Calculated properties

bare Ir(111), N atom (in C4H10NSi; bonded to 2 C and Si) of reacted SiH3(NEt2) (split into C4H10NSi (on Ir) and 3 × H (on Ir)), coverage 0.98 per nm²; PBEsol ΔSCF on r²SCAN+rVV10 geometries (remark: not checked against measurements; other products may be lower); core-level N 1s binding-energy shift (relative to N bonded to 2 C and Si in gaseous SiH3(NEt2), after adding the adsorbate-free surface's work function): -0.17 eV
Cu [Fm$\bar{3}$m], interstitial-substitutional N-S pair (S on the Cu site), supercell of 108 sites, d$_{pair}$ = 3.36 Å, no host neighbors in common, CN(N–Cu) = 6; r²SCAN; displacement of S from the ideal lattice site: 0.32 Å
amorphous SiO$_2$ with 4.1×10¹⁴ OH/cm², reaction [C7H17NO2Si]H* + Hf(NMe2)4 → [C7H17NO2Si]Hf(NMe2)3* + HNMe2 (Hf(NMe2)4 = tetrakis(dimethylamido)hafnium) at a full inhibitor layer of (3-aminopropyl)triethoxysilane (bound by APTES + H* → SiC7H18NO2* + C2H6O; 1.4 per nm²), less one molecule per cell,, 1.45 nm² supercell; r²SCAN+rVV10 (remark: one patch of a glass that a learned potential made; the slab has a lower form); transition-state Bader charge of the reacting H atom: 0.47 e; transition-state Bader charge of the reacting Hf atom: 2.47 e
amorphous InGaZnO4 with 6.9 OH per nm², N atom (bonded to 2 C and Si, and to Zn of the surface) of intact adsorbed SiMe2(NMe2)2, coverage 0.86 per nm²; r²SCAN on r²SCAN+rVV10 geometries (remark: one small patch, and a learned potential made the glass; the surface is metastable, as it has a lower form; a bond of the surface opens); net Bader charge of the nitrogen atom in the ground state: -1.45 e; QTAIM charge of N in the presence of the core hole, including the hole's charge: -1.29 e; increase in the adsorbate's Bader electron population with the core hole (an overestimate of the charge transfer): 0.17
transition state for gas-phase ligand exchange between Rh(CH$_2$CHCH$_2$)$_3$ and Al(CH$_3$)$_2$Cl to give Rh(CH$_2$CHCH$_2$)$_2$Cl and Al(CH$_2$CHCH$_2$)(CH$_3$)$_2$, step 1 of 2 on the singlet surface; ωB97X-D3(BJ); magnitude of ν$_{imag}$: 103 1/cm; Hirshfeld fragment charge (first reactant): 0.38 e
TaO + H⁻ channel of DEA to gaseous Ta(O)H; CCSD(T)//ωB97X-D3(BJ) (remark: not checked against measurements; a ground state's spin is unsure); thermochemical threshold at 0 K: 1.64 eV
free pair of neutral nitrogen and selenium atoms, head-on approach along the lowest potential curve found, at the stated c.m. energy; scalar-relativistic MP2 (remark: not checked against measurements; less sure, as one determinant describes the pair poorly); closest-approach distance at 300 eV: 0.592 Å
the aqueous cleavage of the Hf-O bond of Hf(OH)3-OY(OH)2(H2O) (a cluster model of doped or mixed HfO2) by water, 3 further explicit waters, in pure water, hydrolysis; ωB97M-V/SMD//B3LYP-D4 (remark: this method missed its lab check; the metal has fewer neighbors than in many solids, so may react far more easily than its film; the metal may hold too few waters; ωB97M-V's barriers on metals are below measured ones; forms with a further bridge, which can be much lower, were left out); maximum Gibbs energy rise from the reactants or any minimum to a later transition state at 25 °C: 61.6 kJ mol⁻¹; per-bond log10 TST rate (rate in s⁻¹) in water alone at T = 25 °C: 2.0
TiN/Al$_{0.67}$Sc$_{0.33}$N/TiN stack in short circuit ((0001)-oriented wurtzite film, Ti-terminated (111) electrodes), 8 cation planes thick, ordered alloy with zigzag chains of the rarer cation, at -1% biaxial strain, rock-salt TiN strained to fit the film, abrupt single-domain model; LDA on r²SCAN+rVV10 geometries (remark: not checked against measurements; the electrode is strained by up to 6.5%); internal electric field along the film normal (positive along the polarization): 5.6 MV/cm
CO adsorbed on Si-terminated CoSi$_2$(111) with 16.1 × 10¹⁴ atoms/cm² of predeposited Si, surface cell area 1.12 nm²; rev-vdW-DF2; net Bader charge of the adsorbate: -0.44 e; adsorption-induced work function change: -0.22 eV; highest harmonic vibrational frequency of the adsorbate: 1980 1/cm
(10$\bar{1}$5) symmetric tilt grain boundary about the [1$\bar{2}$10] axis in hcp Os; PBEsol + Landauer transport (remark: the same calculation in r2SCAN missed its lab check); area-normalized resistance: 0.919 fΩ m²; average reflection probability R: 57.7 %; area-normalized Landauer conductance: 0.6284 ×10¹⁵ S/m²
fluorinated wurtzite ZnO(10-10), with 11.9 F per nm², reaction ZnI* + F* → Zn vacancy + ZnFI(g) at a top Zn atom (originally bonded to 4 F and 1 O), 1.34 nm² cell; ωB97M-V//r²SCAN+rVV10 (remark: not checked against measurements; the surface is metastable, as it has a lower form); etch product desorption energy: 2.58 eV